Simulation summary

When ordered PdGe0.5Si0.5 [Pmc21, orthorhombic] is calculated with PET-OMAD-S (machine-learned potential), the E_form is -0.56 eV atom⁻¹. When BaCd4La [F-43m] is calculated with GGA-PBE (remark: doubtful: it includes the strain energy of another functional's geometry), the E_form is -0.32 eV atom⁻¹. When ordered W0.5Mo0.5 [Imma, orthorhombic] (input structure in space group C2/m) is calculated with PET-MAD-S 1.6 (machine-learned potential), the E_form is -0.01 eV atom⁻¹. We ran r²SCAN on ordered PdGe0.4Si0.6 [C2/m, monoclinic] and found that its E_form is -0.30 eV atom⁻¹. We ran vdW-DF-cx on ordered MoS0.75Te1.25 [Pm, monoclinic] and found that its E_form is -0.43 eV atom⁻¹. When Nb2HfPb3O9 [Cmmm, orthorhombic] is calculated with GGA-PBE, the E_form is -2.19 eV atom⁻¹. When WMoO6 [P4/mmm] is calculated with LDA (remark: doubtful: it includes the strain energy of another functional's geometry), the E_form is -2.34 eV atom⁻¹. We ran LDA on B4C2Sn [R3m, rhombohedral] (remark: doubtful: it includes the strain energy of another functional's geometry) and found that its E_form is 0.79 eV atom⁻¹. When RbKO [P4/nmm] is calculated with SevenNet-l3i5+D3(BJ) (machine-learned potential), the E_form is -1.03 eV atom⁻¹. We ran GGA-PBE on W2VN3 [R32, rhombohedral] (R32 ordered phase, 58% dissimilar pairs) (remark: doubtful: it includes the strain energy of another functional's geometry) and found that its E_form is -0.68 eV atom⁻¹. When L12 Pd3Sc is calculated with LDA (remark: doubtful: it includes the strain energy of another functional's geometry), the E_form is -0.84 eV atom⁻¹. When SiCO4 [C2] is calculated with PW91 (remark: doubtful: it includes the strain energy of another functional's geometry), the E_form is -1.91 eV atom⁻¹.